Computed values

At the HSE06 level, a nitrogen interstitial defect in α-quartz silicon dioxide (net spin 0 μB at charge -1 and 1 μB at charge -2, in a metastable form at charge -1) (remark: one charge is never the lowest (negative U)) shows a (−/2−) thermodynamic transition level above the valence band edge of 6.30 eV and a (−/2−) thermodynamic transition level below the conduction band edge of 1.52 eV.